Simulation summary

Q: What does PET-OMat-S (machine-learned potential) give for rhombohedral Rb2TeCl3I3 (R3m)?
A: The lowest optical phonon at the zone centre (negative if imaginary) is -29.36 cm⁻¹.

Task: estimate the GGA-PBEsol result for tetragonal FeCoPt (I4mm).
Answer: volume 12 Å³ per atom

Task: estimate the GGA-PBE result for tetragonal Fe6CoPt (P4/mmm) (-3% uniaxial strain along [110], other dimensions held).
Answer: density of states within about 0.2 eV of the Fermi level 0.623 states/eV per atom, spin polarisation near the Fermi level -42.71 %, largest spin moment on one atom 2.714 μB and uniaxial stress, positive in tension -8.390 GPa

Q: What does GGA-PBEsol give for WRu (R-3m)?
A: The density is 16.18 g/cm³, the mean distance to the nearest neighbour is 2.740 Å, the lattice constant a is 2.750 Å, the lattice constant c is 13.40 Å and the mean distance from the W site to its 12 nearest neighbours is 2.745 Å.

Task: estimate the PET-OMat-S (machine-learned potential) result for hexagonal ScAlN2 (P-6m2).
Answer: volume 12 Å³ per atom

Task: estimate the MACE-MPA-0 (machine-learned potential) result for rhombohedral Zr2V3N5 (R-3m).
Answer: elastic constant C44 123.7 GPa, Poisson's ratio (Hill average) 0.313, longitudinal speed of sound in a polycrystal 7.609 km/s, transverse speed of sound in a polycrystal 3.967 km/s and elastic Debye temperature 610.5 K

Q: What does PET-OMat-S (machine-learned potential) give for cubic Co2P (Fm-3m)?
A: The longitudinal speed of sound in a polycrystal is 7.154 km/s, the transverse speed of sound in a polycrystal is 3.946 km/s and the elastic Debye temperature is 581.4 K.

Q: What does rev-vdW-DF2 give for NbMo2ReS8 (P3m1) (+1.5% biaxial strain in the (0001) plane)?
A: The strain normal to the (0001) plane is -0.420 %.

Q: What does r²SCAN give for Cs4CdNi3F12 (R-3m) (+1.2% biaxial strain in the (0001) plane) (remark: doubtful)?
A: The electron effective mass is 6.80 electron masses.

Q: What does PW91 give for orthorhombic LiHfZr2 (Pmm2) (-0.75% uniaxial strain along [001])?
A: The density of states within about 0.2 eV of the Fermi level is 1.238 states/eV per atom and the mean Fermi velocity is 2.429 10⁵ m/s.

Q: What does DFT-LDA give for NiAs-type NbS (P63/mmc)?
A: The formation energy is -1.3 eV per atom.

Task: estimate the GGA-PBEsol result for hexagonal WAsBr (P-6m2).
Answer: density of states within about 0.2 eV of the Fermi level 0.749 states/eV per atom

Q: What does PET-OMat-S (machine-learned potential) give for Co3Al2GeO8 (Imm2) (-0.75% uniaxial strain along [100])?
A: The volume is 10 Å³ per atom.

Q: What does GGA-PBE give for La2IrSn4 (Amm2)?
A: The density of states within about 0.2 eV of the Fermi level is 0.587 states/eV per atom.

Q: What does GGA-PBEsol give for SrSi2 (R-3m) (on the lattice of CaSi2)?
A: The lowest optical phonon at the zone centre (negative if imaginary) is 155.5 cm⁻¹.

Task: estimate the GGA-PBEsol result for rhombohedral MgSiO3 (R3c) (+3% uniaxial strain along [0001]).
Answer: energy relative to the unstrained cell 7.534 meV/atom and uniaxial stress, positive in tension 9.395 GPa